Calculated properties

GGA-PBEsol predicts that the band of the bend of OH bonded to two Al (the 2nd highest in wavenumber of 3 such; 2 modes per cell) at the reacting site before the step O-H* + Si(nPr)Cl3 → O-Si(nPr)Cl2* + HCl on surface-hydroxylated α-Al2O3(0001) with bridge-bonded OH at an areal density of 15.3 nm⁻² (simulation cell of 1.4 nm²) (remark: such values missed their lab check in r2SCAN+rVV10; less sure, as it couples to atoms that were held) has a harmonic freq. (intensity-weighted avg.) of 778 cm-1.
r²SCAN predicts that an H atom (of a hydroxyl; nearest O at 0.973 and 2.35 Å; its O has Ga at 1.94 Å (which has 5 O), Ga at 2.03 Å (6 O), Zn at 2.10 Å (4 O)) at interstitial H (charge +1; as a hydroxyl; nearest metals Ga at 2.5 Å, Zn at 2.6 Å, Zn at 2.7 Å, Ga at 2.8 Å and Zn at 3.0 Å) in a-Ga-Zn-O (cation ratio Ga:Zn = 1:2) (remark: such values missed their lab check, which had only other elements; a learned potential made the glass; includes a lasting rearrangement of the glass) has a ²H quadrupole coupling constant C_Q of 0.274 MHz and an electric-field-gradient (EFG) asymmetry η of 0.05.
HSE predicts that W on Ga's site in InGaZnO4 (space group P2/m) (Ga and Zn ordered in rows, charge +2, spin 1/2, about Cs symmetry, nucleus: O with 1 W at 1.93 Å and 3 In at 2.29 to 2.32 Å, 1.93 Å from the atom with the most spin) (remark: sensitive to the k-mesh) has a ¹⁷O HFC principal value A_ii (lowest in magnitude) of 6.48 MHz, a ¹⁷O principal hyperfine coupling constant (middle by magnitude) of 8.22 MHz, a largest-magnitude principal value of the ¹⁷O hyperfine tensor of -20.7 MHz and a core contribution to the ¹⁷O Fermi contact term of 5.15 MHz.
HSE predicts that a vanadium atom occupying a Ga lattice site in beta-gallium sesquioxide (Ga site with 4 O ligands, mean bond length 1.84 Å, net spin moment 0 μB when the charge is +2 and 1 μB when it is +1, metastable geometry at charge +1) has a (2+/+) level relative to the valence band maximum of 1.93 eV and a (2+/+) level's depth below the conduction band minimum of 2.28 eV.
r²SCAN predicts that cleavage along a (0001) plane doped with Ta at Ru sites in elemental ruthenium (space group P6_3/mmc) (tantalum sheet concentration 7.9/nm², equivalent to 1 in every 2 primitive planar cells, neutral supercell, split at an interlayer distance of 2.13 Å) (remark: this method missed its lab check) has a relaxed ΔW_sep per Ta atom (bulk-to-surface E_seg, negative if embrittling) of -0.10 eV and a change in relaxed work of separation ΔW_sep/W_sep,0 relative to the pure crystal of -2.2 %.
PW6B95-D3(BJ)//ωB97X-D3(BJ) predicts that the exit-channel complex of the gas-phase AlH2F + SiH4 → AlH3 + SiH3F ligand exchange (singlet state) (remark: not checked against measurements) has a ΔH(298 K) relative to separated reactants of 22.9 kJ/mol.
r²SCAN gives As substituting for Si at the metastable form of the coincidence interface of tetragonal MoSi2(110) with O-terminated α-quartz SiO2(0001) (solute replacing Si, d = 0.8 Å from the interface plane, solute density 1/1.59 nm⁻², coincidence cell 9:7, twist 19°, ε(SiO2) = 4.4%, 4%) (remark: not checked against measurements; an idealized interface, with no sites tried inside the SiO2; the partner has distorted; the clean interface may be only metastable; may not be fully relaxed; the host has moments that may be an artifact) an energy change on moving the solute from a substitutional site in bulk MoSi2 to the segregation site of -0.80 eV.
r²SCAN+rVV10 predicts that the band of the antisymmetric Ti-Cl stretch of Cl bonded to Ti (mixed with the bend of OH bonded to Hf and Ti; Hf-O stretch of OH bonded to Hf and Ti; the higher in wavenumber of 2 such; one mode per cell) at the reacting site after the step Hf-O-H* + TiCl4 → Hf-O-TiCl3* + HCl (earlier: HfCl4 binds at O-H and loses Cl as HCl, then H2O replaces the grafted group's Cl with OH, releasing HCl (three times)) on low-cristobalite SiO2(101) (single-silanol coverage: 4.9 nm⁻²) (simulation cell of 1.6 nm²) (remark: the product may have lower forms) has an average bond length for the stretching mode of 2.217 Å, a Cartesian harmonic force constant k coupling the two atoms along their bond of 13.0 eV/Å² and a share of the assigned vibration in the band of 39 %.
r²SCAN+rVV10 predicts that the reaction Si-H* + Ge(NMe2)4 → Si-Ge(NMe2)3* + HNMe2 (ligand exchange on a hydrogen-ended surface) on Si(100)-(2×1), with one H on each dimer atom (1.18 nm² cell) has a final-state Ge–Si bond length (new bond) of 2.42 Å.
HSE06 on r²SCAN geometries predicts that an O atom (bonded to 3 In at 2.04 to 2.20 Å) in amorphous In-Zn oxide (In:Zn = 5:1) (defect-free, quenched sample 5) (remark: such values missed their lab check; a learned potential made the glass) has an oxygen-17 quadrupolar coupling C_Q of 3.17 MHz.
HSE06//r²SCAN+rVV10 gives the reaction HCl(g) → Cl(surface) + 1/2 H2(g) on clean p(2×2)-reconstructed Ge(100) surface with asymmetric (buckled) dimers after uptake of 7.8 Cl atoms/nm² (cell area 1.28 nm²) (remark: r2SCAN+rVV10 missed its lab check on metals; a rebuilt layer, which a real surface needn't reach) a mean ΔE_rxn from zero up to this coverage of -0.78 eV.
RPBE on r²SCAN geometries gives Ir diffusion by exchange with a vacancy in tantalum(IV) carbide (space group Fm-3m) (C sublattice, paired with V_C, rich limits at the elemental references or the onset of spontaneous vacancy formation, other compounds not considered) (remark: the same calculation in r2SCAN missed its lab check; diffusion in real samples may be far faster) a diffusion activation energy at the equilibrium vacancy concentration under Ta-rich conditions of 2.66 eV and a diffusion activation energy at the equilibrium vacancy concentration under C-rich conditions of 3.07 eV.
HSE gives the Pt_Zr defect in monoclinic zirconium(IV) oxide (space group P2_1/c) (M_tot = 2 μ_B at q = +2, M_tot = 1 μ_B at q = +1) (remark: the same atoms are lower as another defect; the host also self-traps holes; from an extrapolated curve; such barriers missed their lab check, and real ones can be far lower) a Marcus activation energy for hole capture by the defect in charge state +1 of 0.08 eV.
r²SCAN ΔSCF gives La_Hf–V_O in ordered Hf0.5Zr0.5O2 (space group Pc) (polar orthorhombic phase, Hf and Zr in alternate (001) planes, charge -3, on the O site with 2 Hf at 2.04 to 2.13 Å and 1 Zr at 2.17 Å, atom: O with 2 Zr at 2.09 to 2.24 Å, 1 Hf at 2.14 Å and 1 La at 2.52 Å, 2.5 Å from the defect) (remark: such values missed their lab check) a ΔE_B(O 1s) relative to the same site in the perfect lattice of -0.79 eV, an O 1s XPS chemical shift vs. the mean of all oxygen sites in the defect-free crystal of -0.56 eV, an initial-state contribution to the O 1s core-level shift relative to the same site in the perfect crystal of -0.71 eV and a core-hole screening component of the oxygen 1s XPS chemical shift vs. the same crystallographic site in the defect-free crystal of -0.08 eV.
RPBE predicts that N at the fcc Au Σ5 (310)[001] symmetric tilt GB (one segregated atom for every 0.54 nm² of boundary) (remark: only its sign in r2SCAN was checked against measurements) has a Rice-Wang change in work of separation per solute atom, solute at its most stable site on either fracture surface (negative if embrittling) of -0.63 eV.
HSE predicts that O vacancy close to the Si(001)/HfSiO4 interface (7.1 Å into the amorphous HfSiO4 from interface 1, the upper (001) face of Si against HfSiO4, total charge +1, reaction: H in the O vacancy → the vacancy + H on a nearby anion) (remark: one path at one site in one model; the products have a lower arrangement; not checked against measurements) has a reverse barrier of 0.47 eV and a reaction energy of 2.15 eV.
r²SCAN+rVV10 gives the ligand transfer F* + In(CH3)3 → CH3* + InF(CH3)2, which hands CH3 to a top Zr atom (originally bonded to 6 F) on β-ZrF4 (-111) facet (cell area 1.80 nm²) a zero-point vibrational energy correction to the overall reaction energy, separated reactants to separated products of -0.04 eV.
RPBE ΔSCF on r²SCAN+rVV10 geometries predicts that a surface N atom (bonded to H and 3 Ti, and to B of the adsorbate; donating an H bond to N; 0.4 Å above the adsorbate-free surface's top heavy atom) beside intact adsorbed BCl3 on NH/TiN(111) (1 ML, bulk-continuation N sites) (at a coverage of 1.08/nm²) (remark: its lab check passed, but had no case like this; an idealized termination) has a BE(N 1s) relative to the Fermi edge with single-line experimental calibration of 397.43 eV and a N 1s BE shift from the substrate signal of 0.22 eV.
PBEsol on HSE06 geometries predicts that Y_Al–V_N in wurtzite aluminium nitride (charge -2, spin 1/2, about Cs symmetry, nucleus: Al with 4 N at 1.86 to 1.90 Å, 5.3 Å from the atom with the most spin, mean of 2 alike) (remark: the isotropic part lacks core polarization) has an isotropic component of the aluminum-27 hyperfine interaction of 39.9 MHz and a ²⁷Al dipolar hyperfine coupling b (A_∥ = a_iso + 2b) of 2.13 MHz.
rev-vdW-DF2 predicts that NO on the methylcyclopentadienyl-modified Rh(111) slab (initial MeCp surface density 1.9 per nm²) (A = 1.57 nm²) has a d_min(N–Rh), adsorbate N to surface Rh of 2.01 Å and an intramolecular N–O bond length of the adsorbed species of 1.23 Å.
r²SCAN + harmonic transition-state theory gives B diffusing interstitially in platinum dialuminide (space group Fm-3m) (in its equilibrium configuration B kicks out a host Pt atom and occupies its site) (remark: not checked against measurements; the lowest interstitial has a host atom off its site, which may take a high barrier to reach; in the undisturbed crystal it would dissolve less, bind to vacancies much more strongly and perhaps move faster; reaching this path from the most stable site may cost more) a log₁₀[D(100 °C)/(m² s⁻¹)] of -25.6, a log₁₀[D(400 °C)/(m² s⁻¹)] of -17.1, a log₁₀[D(800 °C)/(m² s⁻¹)] of -13.2, an effective activation energy of diffusivity, −k_B d(ln D)/d(1/T), at 400 °C of 1.41 eV and a log10 D_0 (D_0 in m²/s, T = 400 °C) of -6.5.
r²SCAN+rVV10 predicts that the reaction NH2(g) + H* → NH3(g) (abstraction by a radical) at a surface Si atom on H-covered 3C-SiC(001)(2×1) (surface supercell of 1.52 nm²) (remark: not checked against measurements) has a reaction energy from separated reactants to separated products of -1.08 eV, an energy of the adsorbed products relative to the separated reactants, before desorption of -1.21 eV and a desorption energy of the gaseous product of 0.12 eV.
rev-vdW-DF2 predicts that subsurface S interstitial in Si-terminated RhSi(011) with the MnP structure (lattice parameters ordered b < a < c, 1.3 atoms nm⁻² S, minimum-energy site 2.15–4.3 Å into the slab) (remark: a whole plane shifted sideways, so it may depend on the slab's size) has a vibrational wavenumber of S in the frozen host (lowest of its three modes) of 342 cm-1, a middle of the three vibrational frequencies of S (host atoms fixed) of 406 cm-1 and a S local vibrational mode (LVM) frequency, highest of three, host frozen of 424 cm-1.
transition-state theory on HSE06-D3(BJ)//r²SCAN+rVV10 gives the reaction O-H* + O-AlEt2* → (O)2AlEt* + C2H6 (later ligand exchange; following O-H* + AlEt3 → O-AlEt2* + C2H6; the grafted Al is bonded to one O and one OH of the surface) on La2O3 (0001) (hexagonal, hydroxylated, 10.0 OH/nm²) (surface supercell of 1.20 nm²) (remark: r2SCAN+rVV10 missed its lab check on barriers; may be largely strain; other bonds change too) a log k (base 10, s⁻¹), 100 °C of -0.7, a log k (base 10, s⁻¹), 200 °C of 2.2, a log k (base 10, s⁻¹), 300 °C of 4.1 and a log k (base 10, s⁻¹), 400 °C of 5.4.
HSE gives W on Al's site in InAl3P4 (space group P-43m) (an ordered alloy) (remark: a charge may not be stable) a q_max (stable charge states) of 2 e.
r²SCAN+rVV10 gives the midpoint structure between the AbbA BccB and AbbA CaaC registries of R-stacked bilayer GaS (P_⊥ = 4 GPa, sites bottom → top, anions uppercase) (remark: not checked against measurements) an enthalpy (energy) relative to the AbbA BccB stacking of 41.89 meV per unit cell and an interlayer distance between facing atomic planes of 2.868 Å.
HSE gives Pd on Si's site in beta-Si3N4 (space group P63/m) (charge 0, spin 1, about C1 symmetry, nucleus: N with 2 Si at 1.71 to 1.72 Å and 1 Pd at 1.88 Å, 1.88 Å from the atom with the most spin) (remark: the ground state is unsure) a ¹⁴N isotropic hyperfine coupling constant of 8.15 MHz, a ¹⁴N dipolar HFCC A_dip (A∥ = A_iso + 2A_dip) of 6.44 MHz, a C_Q(¹⁴N) of 2.51 MHz, an EFG asymmetry (V_xx − V_yy)/V_zz of 0.46, an atomic spin population (Voronoi partitioning) of 0.312 electrons and a s-orbital spin population in the atom's PAW sphere of 0.009 electrons.
detailed balance with unit sticking on rev-vdW-DF2 predicts that SiCl3F adsorbed on Si/Ti-terminated C54-TiSi2(131) (axes a < b < c) (remark: this method missed its lab check on binding energies) has a log10 of the desorption rate constant in s⁻¹ at 200 °C of 9.0, a log10 of the desorption rate constant in s⁻¹ at 300 °C of 10.2 and a log10 of the desorption rate constant in s⁻¹ at 400 °C of 11.0.
GGA-PBEsol predicts that cobalt metal (space group P6_3/mmc) (tensile loading in the [0001] direction, uniaxial stress state) has a bond length d of the most stretched Co–Co pair at a tensile strain of 0% of 2.439 Å, a bond length d of the most stretched Co–Co pair at a tensile strain of 1% of 2.454 Å, a bond length d of the most stretched Co–Co pair at a tensile strain of 2.5% of 2.476 Å, a bond length d of the most stretched Co–Co pair at a tensile strain of 5% of 2.514 Å, a bond length d of the most stretched Co–Co pair at a tensile strain of 7.5% of 2.552 Å and a bond length d of the most stretched Co–Co pair at a tensile strain of 10% of 2.591 Å.
PBEsol ΔSCF on r²SCAN+rVV10 geometries predicts that a C atom (in C10H14CuO4; bonded to O and 2 C; one of 4 alike) of the adsorbed product of the step Cu(acac)2 → Cu(acac)* + acac* on Cu(111) (clean surface) (at a coverage of 1.14/nm²) (remark: not checked against measurements; the product may have lower forms) has a shift in C 1s core ionisation energy (binding energy plus adsorbate-free surface work function) relative to carbon attached to 4 H in CH4 gas of -0.06 eV.
HSE06 ΔSCF on r²SCAN geometries predicts that Cd_Ga–Sn_Ga in wurtzite gallium mononitride (charge 0, atom: N with 2 Ga at 1.91 Å, 1 Sn at 2.01 Å and 1 Cd at 2.21 Å, 2.0 Å from the defect) (remark: such values missed their lab check) has a binding-energy shift of the N 1s photoemission peak from its position in the defect-free material of -0.20 eV.
HSE06 on r²SCAN+rVV10 geometries predicts that wurtzite AlN with 16.7% Mg and 16.7% Ti on the cation sublattice ((0001) film, equibiaxial strain +1%, one SQS realization (Al32Mg8Ti8N48), lowest unconstrained path found for polarization switching in 48 f.u.) has a calculated band gap (at the transition state) of 2.9 eV.